Calculated properties

zinc-blende CdTe in F-43m, Cl on Te's site next to a vacancy of Cd, charge -1, C3v symmetry
functional: PBEsol at r²SCAN's lattice
average distance between the defect Cl and its 3 neighbouring Cd atoms in a supercell of 64 lattice sites sampled at a single k-point: 2.761 Å